[hybrid DFT (HSE06)] wurtzite AlN alloyed with La at 8.33% of the cation sites, stress-free, Al44La4N48 SQS supercell, one configuration (remark: not checked against measurements): a lattice parameter = 3.181 Å, c-axis lattice parameter = 5.068 Å
[DFT (r2SCAN)] low-density non-crystalline InGaZnO4 (mass density 4.75 g/cm³), O atom (bonded to 2 In and 2 Zn; 3.61 Å from the defect) at an O vacancy holding two H (charge +2; as one H on metal and a hydroxyl; the missing O was bonded to 2 In, 1 Ga and 1 Zn; nearest metals Zn at 2.0 Å, Ga at 2.1 Å, In at 2.6 Å, In at 2.7 Å and Ga at 3.3 Å) (remark: not checked against measurements; a learned potential made the glass; without the cell's charged background, about 0.2 eV higher per unit of positive charge; with the core hole its sign may differ): O 1s binding energy shift in the initial-state approximation, relative to the O mean in the pristine film = 0.06 eV, O 1s binding energy shift in the initial-state approximation, relative to the same atom without the defect = 0.26 eV
[harmonic transition-state theory on rev-vdW-DF2] the reaction SiH2I2* → SiH2I* + I* on Ni-terminated δ-Ni2Si(100) (axes b < a < c) (remark: this method missed its lab check on barriers; an adsorbate has partly split; it probably has a faster way to split): log10(k_f/s⁻¹) at 200 °C = 9.2, log10(k_f/s⁻¹) at 300 °C = 9.8, log10(k_f/s⁻¹) at 400 °C = 10.2
[r²SCAN molecular dynamics] clean Si0.5Ge0.5(100)-p(2×2) surface with buckled dimers, recoil ejection of Ge from the surface, kick along the outward normal to the Ge atom, which has 1 Ge-Ge and 2 Ge-Si bonds to the surface and lies 0.01 Å below the highest atom, 1.22 nm² cell at 0 K, one trajectory after a recoil of 7.778 eV: normal kinetic energy of the Ge atom at 13.09 fs = 6.91 eV, normal kinetic energy of the Ge atom at 24.03 fs = 5.54 eV, normal kinetic energy of the Ge atom at 39.16 fs = 3.84 eV, normal kinetic energy of the Ge atom at 57.35 fs = 2.63 eV, normal kinetic energy of the Ge atom at 74.98 fs = 1.96 eV, normal kinetic energy of the Ge atom at 98.53 fs = 1.36 eV
[r²SCAN-D4//ωB97X-D3(BJ)] EI fragmentation CS + e⁻ → S⁺ + C + 2e⁻ in the gas phase (remark: not checked against measurements): thermodynamic energy threshold E_thr at 0 K = 17.59 eV
[harmonic transition-state theory on optB88-vdW//rev-vdW-DF2] the reaction RuCl(CO)* → RuCl* + CO* on Al-terminated RuAl(100) (remark: the same calculation in rev-vdW-DF2 missed its lab check on barriers): log10(k_f/s⁻¹) at 200 °C = -4.7, log10(k_f/s⁻¹) at 300 °C = -1.6, log10(k_f/s⁻¹) at 400 °C = 0.5, log10 of the backward rate constant in site⁻¹ s⁻¹ at 300 °C and unit coverages = 7.8
[r²SCAN+rVV10] Al2O3 (amorphous), reaction Al-O + H2 → Al-H + H-O of one molecule with one Al-O bond, one site selected for a low-lying transition state and product, d(Al–O) = 1.83 Å, ∠Al–O–Al = 118° and 148° involving this bond, attacked Al with 5 O neighbors, leaving O with 3 Al (remark: this method missed its lab check on reaction energies; a learned potential made the glass; other bonds change too; the search is unsure in glasses with a metal; includes a lasting rearrangement of the glass): net reaction energy E_rxn (reference: molecule in vacuum and empty glass matrix, negative values favorable) = 0.41 eV
[RPBE//r²SCAN+rVV10] SiO2(101) (α-cristobalite, 4.9 F/nm²), etch step (*O)3SiF + CH3F(g) → (*O)2SiF2 + *OCH3 (CH3F breaking the Si-O back bond), cell area 1.63 nm² (remark: r2SCAN+rVV10 missed its lab check on barriers): barrier height ΔE‡ above the adsorbed pre-reaction complex = 2.80 eV, ΔE_TS vs. isolated reactants = 2.90 eV, ΔE‡_rev = 1.92 eV, overall energy barrier (largest rise from any state to a later one) = 2.90 eV